crystal; symmetry; case; functional; remark; result
Ta5Nb3; P4/mmm, tetragonal; ε_biax = -0.75% in the (001) plane; SOGGA; -; atomic volume 17 A^3/atom
Zn2ScPN4; I-4; -; RPA@r2SCAN; doubtful: it includes the strain energy of another functional's geometry; E_form -0.8 eV per atom
AlSe2; P1; on the lattice of GaSe2; DD-r2SCANH; -; calculated energy gap 2.3 eV
ZrTiSSe3; Pm; +1.5% uniaxial strain along [001]; rev-vdW-DF2; -; "near-Fermi-level density of states (DOS, window half-width ≈ 0.2 eV) 0.175 states/eV per atom; strain-induced change in total energy 1.559 meV atom⁻¹; uniaxial stress (+ tensile, − compressive) 1.527 GPa"
Cs2KSnOF5; I4mm, tetragonal; under uniaxial strain of -1.6% in the [110] direction; PBEsol; -; atomic volume 19 A^3/atom
γ-MgH2; Pbcn; -1.6% uniaxial strain along [010]; TM; -; electron effective mass 0.55 m_0
HfSe2; Pa-3, cubic; -; rev-vdW-DF2; -; E_form -1.1 eV per atom
Mo2Ga2C; P63/mmc; +0.8% uniaxial strain along [0001]; PBEsol; -; atomic volume 14 A^3/atom
Pb3H4Br2; P-3m1, trigonal; -; MS2; -; calculated energy gap 0.5 eV
Sc2PSe; Pmmn, orthorhombic; ε_biax = +0.75% in the (001) plane; r2SCAN; -; "lattice parameter a 3.826 Å; b 5.406 Å; lattice parameter c 7.668 Å; mass per unit volume 4.186 g cm⁻³; average nearest-neighbor distance ⟨d_NN⟩ 2.622 Å; shortest P–X distance (X in the first shell) 2.580 Å"
Mn; Pm-3n, cubic; -; LDA; -; near-Fermi-level density of states (DOS, window half-width ≈ 0.2 eV) 1.741 states/eV per atom
Cr3AgS8; C2/m, monoclinic; -; PBEsol; -; atomic volume 20 A^3/atom
InAl2P2Sb; Cm, monoclinic; -; vdW-DF-cx; doubtful: it includes the strain energy of another functional's geometry; E_form -0.3 eV per atom
Fe2BiNbO6; R3, rhombohedral; -; r2SCAN+rVV10; -; atomic volume 12 A^3/atom
MoSi2-type Ti2Pd; -; -; LDA; -; "near-Fermi-level density of states (DOS, window half-width ≈ 0.2 eV) 0.657 states/eV per atom; average electron speed at the Fermi level 4.041 10⁵ m/s"
Cs2SiF6; Fm-3m, cubic; ε_biax = -2% in the (111) plane; r2SCAN; -; calculated energy gap 8.2 eV
Ag12In3Bi; Im-3m, cubic; under uniaxial strain of -2.4% in the [001] direction; PBEsol; -; "strain-induced change in total energy 0.740 meV atom⁻¹; uniaxial stress (+ tensile, − compressive) -0.296 GPa"
GaBiO; R-3m, rhombohedral; cell parameters taken from FeBiO; GAM; -; near-Fermi-level density of states (DOS, window half-width ≈ 0.2 eV) 0.323 states/eV per atom
Pb4SnSe2Te3; R-3m, rhombohedral; ε_biax = +0.75% in the (0001) plane; HSE06; -; atomic volume 32 A^3/atom
In2Al5Sb6As; R3m, rhombohedral; (0001) plane strained biaxially by -4.5%, remaining dimensions unchanged; r2SCAN-L; -; "strain-induced change in total energy 53.58 meV atom⁻¹; average in-plane stress (tensile positive) -6.909 GPa"
TiVMo2N2; Amm2, orthorhombic; -; PBEsol; -; E_form -0.8 eV per atom
CdZn2Se3; P3m1, trigonal; -; PBEsol; -; "mass per unit volume 5.467 g cm⁻³; average nearest-neighbor distance ⟨d_NN⟩ 2.481 Å; lattice parameter a 4.082 Å; lattice parameter c 20.21 Å; Se-site bond length averaged over the 4 nearest neighbours 2.511 Å"
K4AuCuAsP; Cm, monoclinic; pressurized to 3 GPa; HSE06; -; calculated energy gap 1.7 eV
ZrPd5Ga; P4/mmm, tetragonal; under uniaxial strain of +1% in the [001] direction; r2SCAN+SOC; -; atomic volume 16 A^3/atom
UCuSb2; P4/nmm; -; PET-OMat-S (machine-learned potential); -; E_form -0.2 eV per atom
Y2FeC2; C2/m, monoclinic; -; PBEsol; -; "lattice parameter a 10.76 Å; b 4.971 Å; lattice parameter c 6.605 Å; mass per unit volume 5.674 g cm⁻³; average nearest-neighbor distance ⟨d_NN⟩ 2.067 Å; cell angle beta (conventional cell) 121.4 degrees"
LiAgC2; P-6m2; -; PBEsol; -; E_form 0.4 eV per atom
La2IrO5; I4/m, tetragonal; pressurized to 2.5 GPa; PBEsol; -; atomic volume 14 A^3/atom
Y2Ni8SiGe; Immm, orthorhombic; -; PBEsol; -; atomic volume 13 A^3/atom
CeCuCd; P-62m, hexagonal; -; HSE06; doubtful; net magnetic moment μ 0.4 Bohr magnetons per atom
Al4PAsSb2; Amm2, orthorhombic; pressurized to 1 GPa; TPSS; -; atomic volume 25 A^3/atom
Mn2Pd4InAs; R-3m, rhombohedral; -; PBEsol; -; net magnetic moment μ 1.1 Bohr magnetons per atom